TASK gives V_C near the interface of SiO2 on polar 4H-SiC surfaces (interface model 3) (SiO2/4H-SiC(000-1) (C face) interface 2, site in the 4H-SiC 3.2 Å from the interface, 4 Si neighbours) (remark: one site in one model; a metastable level in HSE06; a nearby site is lower; a lower state of another sort isn't counted; the same calculation in HSE06 missed its lab check) a transition level above valence band of 4H-SiC (+2/+1) of 1.11 eV.